formula & space group & theory & real permittivity ε′ at 633 nm & imaginary part of the dielectric function at 633 nm \\
\hline
calcium palladium silver arsenide Ca2Pd3AgAs4 & P-4m2 & r2SCAN & -7.4 & 7.9 \\
intermetallic Sc5Rh6Sn & Cmmm & r2SCAN & -2.1 & 13 \\